MgCdZnSe3 [P3m1], As substituting for Se (next to 1 Cd and 3 Mg), 1 in 12 by r2SCAN meta-GGA → lattice constant a 4.161 Å, lattice constant c 10.38 Å, mean distance from the doped site to its 4 nearest neighbours 2.580 Å, change in volume per atom 0.147 %
K5AuP2 (11-20) [R-3m, No. 166], 5.6 Å thick by HSE06 hybrid DFT → calculated band gap 0.19 eV
MgScNiCu (110) [F-43m, No. 216], 4.4 Å thick by PET-OMat-S (machine-learned potential) → surface energy 1.12 J/m2
In3AlAsSb3 [C2, No. 5], neutral Al_{i}, 48 atoms per supercell by r2SCAN meta-GGA (remark: doubtful: the result may have an error that comes from the set-up or the analysis) → largest shift of a host atom 2.749 Å